Compound & System & Method & Shortest nonbonded distance from F of the adsorbed species to Si of the substrate surface [Å] & Maximum change in C–F bond length upon adsorption [Å] & Maximum change in C–H bond length upon adsorption [Å] \\
\hline
CHF3 adsorbed on α-cristobalite SiO2(101) with 4.9 F per nm² & coverage 0.61 per nm², intact & r²SCAN+rVV10 & 3.32 & 0.012 & -0.001 \\